Computed values

compound, space group, system, functional, hole mass (harmonic mean over directions) [m_e], energy relative to the unstrained cell [meV/atom], "mean in-plane stress, positive in tension [GPa]"
Cu2 O2 Sr1, No. 141, -1% biaxial strain in the (100) plane, DFT-PBEsol, 0.682, 1.818, -1.906